With DFT-LDA, we obtain for a (10-11)-oriented film of MgZr2 (about 14 Å thick, with Cd for the outermost Mg) a mean density of states in a window of roughly ±0.2 eV centred on EF of 0.940 states/eV per atom.